crystal	system	functional	energy relative to the unstrained cell [meV/atom]	shear stress [GPa]
WZ InP	+4.5% shear deformation between [11-20] and [0001]	vdW-DF-cx	4.109	1.115